First-principles data

CCSD(T)//ωB97X-D3(BJ) gives the reaction of Ti(NH2)2Cl2 with NH3 to form Ti(NH2)3Cl and HCl in the gas phase (remark: the same calculation in ωB97M-V missed its lab check on activation energies; the saddle lies below the separated products; its basis overbinds saddles with such heavy atoms, so the barrier is probably too low) an activation enthalpy at 298 K relative to the separated reactants on the singlet surface of 54.5 kJ/mol.
HSE06 on r2SCAN geometries gives Ta-doped rutile GeO2 (P42/mnm) with 6.25% of the Ge sites substituted (2.2×10²¹ cm⁻³) (periodic dopants in charge state q = 0, undoped lattice parameters from r2SCAN, w/o SOC) (remark: not checked against measurements) a mean energy of the lowest Ta d resonance in the majority spin channel of the conduction band relative to the VBM of 5.93 eV, a lower band edge of the lowest majority-channel Ta d resonance in the conduction band with respect to the VBM of 5.78 eV, a top of the lowest tantalum d level, majority spin, in the conduction band, above the valence band edge of 6.06 eV, an electron filling of the lowest-lying majority-spin tantalum d level within the conduction band of 0.0 % and a Ta weight of the lowest majority-spin Ta d level in the conduction band of 61 %.
rev-vdW-DF2//r2SCAN+rVV10 gives the ligand transfer F* + HCOOH → HCOO* + HF, which hands HCOO to a top Al atom (originally bonded to 2 O and 2 F) on non-crystalline Al2O3 with 7.2 F atoms per square nanometre (A = 1.11 nm² per surface cell) (remark: not checked against measurements; one patch of a glass that a learned potential made; the surface is metastable, as it has a lower form) an energy of the deepest minimum found relative to the separated reactants of -1.14 eV.
RPBE gives ideal, defect-free fcc Cu (strained along the (22-1) normal at 0 K, transverse cell clamped, shear-free, in the smallest cell so no slip can occur) (remark: not checked against measurements) an ideal tensile strength (ITS, max. normal stress) of 17.5 GPa.
RPBE//rev-vdW-DF2 gives ZnF* + H* → Zn* + HF* on the Pt(111) surface (remark: this method puts whole depositions too far uphill) a surface reaction energy ΔE, each adsorbate in its own cell of 0.66 eV.
LAK on r2SCAN geometries gives a Zn atom (bonded to 4 O and 1 H; to 4 O without the defect; 2.07 Å from the defect) at an O vacancy holding one H (charge -1; as H on metal; the missing O was bonded to 1 Ga and 2 Zn; nearest metals Zn at 1.6 Å, Ga at 1.6 Å, Zn at 2.6 Å, Zn at 2.7 Å and Zn at 3.4 Å) in a-InGaZnO (In:Ga:Zn = 2:1:1) (remark: such values missed their lab check; a learned potential made the glass; it may ionize in a larger cell; metals trap two of the electrons, and in HSE06 such forms are almost never as stable as charge +1; the sign means little, as η is near 1) a ⁶⁷Zn NQCC (C_Q) of 17.1 MHz.
LAK on r2SCAN geometries predicts that an In atom (bonded to 5 O; 3.70 Å from the defect) at interstitial H (charge +1; as a hydroxyl; nearest metals Zn at 2.4 Å, Zn at 2.4 Å, Zn at 2.5 Å, Zn at 2.6 Å and In at 2.8 Å) in amorphous indium zinc oxide with an atomic In:Zn ratio of 1:2 (remark: such values missed their lab check, which had only other elements; a learned potential made the glass) has a nuclear quadrupole interaction constant C_Q(¹¹⁵In) of -201 MHz.
HISS gives lanthanum incorporated on the zirconium sublattice (La_{Zr}) in HfZrO4 (HZO) (No. 7) (spin state with total moment 3 μB for defect charge +2 and 2 μB for defect charge +1) (remark: the same atoms are lower as another defect; the spin is unsure; the carrier changes its orbital on the way; the host also self-traps holes; from an extrapolated curve; such barriers missed their lab check, and real ones can be far lower) a classical hole capture barrier at charge +1 from the configuration coordinate diagram of 0.04 eV.
r2SCAN on HSE06 geometries gives Fe on Ga's site next to Sn on Ga's site in β-Ga2O3 (C2/m) (charge +1, spin 5/2, on the Ga site with 6 O at a mean 2.00 Å and the Ga site with 6 O at a mean 2.00 Å, about C1 symmetry, nucleus: Sn with 6 O at 2.01 to 2.10 Å, part of the defect, 3.19 Å from the atom with the most spin) an integrated spin magnetization in the atom's Voronoi volume of 0.001 electrons.
HSE06 gives C on B's site next to a vacancy of B in BN (F-43m) (charge +1, spin 3/2, about Cs symmetry, nucleus: B with 4 N at 1.53 to 1.58 Å, 1.53 Å from the atom with the most spin, mean of 4 alike) (remark: in a test radical the isotropic part was over 25% off the all-electron value) an A(¹¹B) principal value (smallest in magnitude) of -4.23 MHz, a ¹¹B principal hyperfine component A2 (intermediate in magnitude) of -7.09 MHz, a principal ¹¹B hyperfine coupling constant with the largest absolute value of -7.79 MHz and a core-polarization contribution to the ¹¹B isotropic hyperfine coupling constant of 0.57 MHz.
LDA on rescaled PBEsol geometries predicts that the (335) facet of Co (cobalt) (No. 225) (stepped surface with (111) terraces, unreconstructed) (remark: not checked against measurements) has a surface formation energy of 3.07 J/m^2. In the lab, Co (Fm-3m) shows a mean surface energy of 2.282 J/m² (high temperature, near melting point).
RPBE on r2SCAN+rVV10 geometries gives one V atom on free-standing monolayer 1H-MoSe2 with two neighbouring empty Se columns (remark: the same calculation in r2SCAN+rVV10 missed its lab check) an Eb at the lowest-energy site, relative to the free atom (positive = bound) of 4.24 eV, a transition-state energy for penetration relative to the free atom of -3.57 eV, a most favorable site energy, adatom on the perfect sheet as reference of -2.68 eV and a ΔETS for passing through the sheet (ref. adatom on pristine sheet) of -2.01 eV.